Simulation summary

PBEsol gives the (100) surface of Pt2Si [I4/mmm] (9.8 Å film) (remark: doubtful) an average DOS within approximately ±0.2 eV of the Fermi level of 0.431 states/eV per atom.